Calculated properties

r²SCAN predicts that Zr₄C₃Br₂ (#164) has a net spin moment of 0.00 μB per atom.